Q: What does PBE+D3(BJ) give for a 2D slab of NbWS4 [Cm] (1 layer)?
A: The enthalpy of formation is -0.94 eV/atom.

Task: estimate the DFT (PBEsol) result for Fe6SnGe2Si3 [P3m1].
Answer: magnetization M 0.52 Bohr magnetons per atom

As measured, HfTiO4 (orthorhombic, Pbcn) has an optical gap of 3.42 eV (film, as deposited, indirect allowed transition, XPS Hf:Ti 0.48:0.52, optical absorption).
Q: What does HSE03 give for HfTiO4 (100) [I-4m2] (5.9 Å film)?
A: The calculated bandgap is 3.78 eV.

Q: What does SevenNet-0 (machine-learned potential) give for Li2Al2SiGe3O12 [P1]?
A: The volume per atom is 10.8 Å3/atom.

Q: What does DFT (PBE) give for Sc3Al2N5 (100) [C2/m] (8.8 Å film)?
A: The electron affinity is 2.75 eV.

Q: What does DFT (PBEsol) give for Ga2AsCl [Pmn21]?
A: The enthalpy of formation is -0.42 eV/atom.

Task: estimate the PET-OMat-S (machine-learned potential) result for a neutral nitrogen antisite on the carbon site in ZrNb2CN2 [I4/mmm] (30-atom cell, from the pure elements).
Answer: formation enthalpy -1.26 eV

Q: What does DFT (PBE) give for CsCl-type CsH (110) (5.4 Å film)?
A: The electron affinity is 0.73 eV.

Task: estimate the r2SCAN meta-GGA result for Heusler TiAlRu2 (110) [Fm-3m] (8.5 Å film).
Answer: WF 4.61 eV

Q: What does DFT (PBEsol) give for a neutral W vacancy in TaWMoN3 [P3m1] (24-atom cell)?
A: The mean outward relaxation of the nearest neighbours around the defect is 0.055 angstrom and the maximum host-atom displacement is 0.093 angstrom.

Q: What does SCAN give for a neutral vacancy on the tin sublattice in SnCdSeTe [R3m] (28-atom cell)?
A: The DOS near EF (about ±0.4 eV) is 0.255 states/eV per atom.

Task: estimate the DFT (PBEsol) result for Ga3Al2P5 (11-20) [R3m] (3.9 Å film).
Answer: electron affinity 3.81 eV

Task: estimate the DFT (PBE) result for the (001) surface of RuNiGeSi [P21] (14.3 Å film).
Answer: WF 4.65 eV

Task: estimate the DFT (PBEsol) result for the (001) surface of monoclinic LaTaO4 [P21/c] (11.5 Å film).
Answer: calculated direct gap Eg,dir 3.935 eV

Q: What does DFT (PBEsol) give for β-Hg (100) (13.3 Å film)?
A: The surface formation energy is 0.36 J/m^2.

Task: estimate the DFT (PBEsol) result for Ga4Ta3NbO16 [I-42m].
Answer: volume per atom 12.2 Å3/atom